DFT results

Task: estimate the r2SCAN with HSE06 band edges result for a substitutional Fe impurity at the Al site (Fe<sub>Al</sub>) in Al2 C1 S1 (P-4m2).
Answer: trap level E<sub>t</sub> − E<sub>v</sub> (2+/+) 0.14 eV, trap depth E<sub>c</sub> − E<sub>t</sub> (2+/+) 1.04 eV, trap level E<sub>t</sub> − E<sub>v</sub> (+/0) 0.79 eV and trap depth E<sub>c</sub> − E<sub>t</sub> (+/0) 0.39 eV

Task: estimate the DD-RSH-CAM result for a substitutional N impurity at the O site (N<sub>O</sub>) in Ga1 In1 O4 Zn1 (Cmcm) (at (x, y, z) = (0.24, 0.51, 0.25), Wyckoff 8g).
Answer: trap level E<sub>t</sub> − E<sub>v</sub> (+/0) 0.20 eV, trap depth E<sub>c</sub> − E<sub>t</sub> (+/0) 3.88 eV, trap level E<sub>t</sub> − E<sub>v</sub> (0/−) 2.36 eV and trap depth E<sub>c</sub> − E<sub>t</sub> (0/−) 1.71 eV